## SiO<sub>2</sub>(101) (α-cristobalite, 4.9 single silanols/nm²), band of the symmetric C-H stretch of CH2 bonded to C and Mo (one mode per cell) at the reacting site after the step O-MoCl4* + AlEt3 → O-MoEtCl3* + AlEt2Cl (earlier: MoCl5 binds at O-H and loses Cl as HCl), lateral cell size 1.6 nm²
rev-vdW-DF2 results
remark: such values missed their lab check in r2SCAN+rVV10; the product may have lower forms
harmonic wavenumber: 2962 cm-1